First-principles data

| formula | space group | system | theory | remark | p-orbital spin population in the atom's PAW sphere [electrons] |
|---|---|---|---|---|---|
| rutile TiO2 | P42/mnm | Ga on Ti's site next to interstitial H, charge -1, spin 1/2, about C1 symmetry, nucleus: O with 3 Ti at 1.88 to 2.04 Å, 2.04 Å from the atom with the most spin | HSE06 | - | -0.008 |
| gallium nitride (GaN) | - | Si$_{Ga}$–Li$_{Ga}$, charge +1, spin 1, about C1 symmetry, nucleus: Li with 4 N at 1.93 to 2.31 Å, part of the defect, 2.23 Å from the atom with the most spin | HSE06 | - | 0.006 |
| α-Al$_2$O$_3$ | #167 | Mg$_{Al}$–Ge$_{Al}$, charge +1, spin 1/2, about C1 symmetry, nucleus: O with 4 Al at 1.86 to 1.97 Å, 2.45 Å from the atom with the most spin | HSE06 | HSE06, which gave the structure, may spread the hole too far | 0.069 |
| HfO$_4$Si | #141 | Si$_{Hf}$–Al$_{Si}$, charge -2, spin 1/2, about C1 symmetry, nucleus: O with 2 Si at 1.65 to 1.77 Å and 1 Hf at 2.25 Å, 1.77 Å from the atom with the most spin | HSE06 | - | 0.024 |
| HfZrO4 | Pc | La on Hf's site next to interstitial H, polar orthorhombic phase, Hf and Zr in alternate (001) planes, charge +1, spin 1/2, about C1 symmetry, nucleus: O with 1 O at 2.07 Å, 1 Hf at 2.09 Å, 1 Zr at 2.11 Å and 1 La at 2.31 Å, with the most spin | HSE06 | a lower, rearranged state exists | 0.451 |
| aluminum nitride (AlN) | - | Ca$_{Al}$–C$_{N}$, charge +1, spin 1/2, about Cs symmetry, nucleus: N with 4 Al at 1.85 to 1.90 Å, 2.82 Å from the atom with the most spin, mean of 2 alike | HSE06 | this charge is never the stable one | 0.045 |
| magnesium oxide (MgO) | - | Fe$_{Mg}$, charge +2, spin 2, about D4h symmetry, nucleus: O with 1 Fe at 2.09 Å and 5 Mg at 2.11 to 2.16 Å, 2.09 Å from the atom with the most spin, mean of 2 alike | HSE06 | - | 0.118 |
| BN | F-43m | Zn on B's site, charge 0, spin 1/2, about C3v symmetry, nucleus: N with 4 B at 1.56 to 1.57 Å, 2.38 Å from the atom with the most spin, mean of 3 alike | HSE06 | - | 0.043 |